Simulation summary

r2SCAN+rVV10 predicts that Cs2Se2 (Pbam) (gap: HSE06, wavelength: 480, thickness: 500) has a calculated Kane energy of the transition across the least direct gap of 0.00 eV. r2SCAN+rVV10 predicts that Pb2TeBr2 (P-3m1) has a calculated band gap of 1.99 eV.